DFT results

Compound & Symmetry & System & Functional & Remark & Result & observed \\
\hline
Fe7Co5NiPt & Amm2 & - & DFT (PBE) & - & volume 12.0 Å³ per atom & - \\
TiIrO4(100) & Cmmm & 9.5 Å film & DFT-LDA & - & surface energy 1.78 J/m² & - \\
CoFe(010) & Cmmm & 4.0 Å film & DFT (PBE) & - & work function 3.56 eV & - \\
W3S4Se2 & Cm & - & LAK & - & hole mass (harmonic mean over directions) 0.708 m_e & - \\
NiSi3P4 & I-42m & - & DFT-LDA & - & lattice constant a 5.145 Å; lattice constant c 10.29 Å & a = 5.16, c = 10.35 Å \\
HfTiC2 & R-3m & - & DFT (PBE) & - & lattice constant a 3.187 Å; lattice constant c 15.54 Å & - \\
PbSnSTe & R3m & neutral vacancy on the tellurium sublattice (VTe), 28-atom cell & r2SCAN meta-GGA & doubtful & net spin moment of the cell 0.190 μB; largest spin moment on one atom 0.008 μB & - \\
Sc8YGaN10 & P2/m & - & PET-MAD-S 1.6 (machine-learned potential) & - & shear modulus (Hill average) 144.3 GPa; Young's modulus (Hill average) 346.9 GPa; highest zone-centre vibration of the computed cell 680.0 cm⁻¹; energy of mixing from Sc4GaN5 and Sc4YN5 in the R-3m structure 16.59 meV/atom & - \\